DFT results

monoclinic strontium orthosilicate (110) (P21/m), thickness t = 7.7 Å by DFT-LDA -> calculated band-gap energy 2.6 eV
cubic titanium arsenide (001) (P213), thickness t = 7.5 Å by r2SCAN meta-GGA -> DOS within ~0.4 eV of EF 0.849 states/eV per atom